formula; space group; case; theory; N₂ adsorption energy (HSE06) [eV]
Cs3MnCl5; I4/mcm; (100) surface, slab: large; the study of adsorption in HSE06 (starting from r2SCAN's structures); -0.05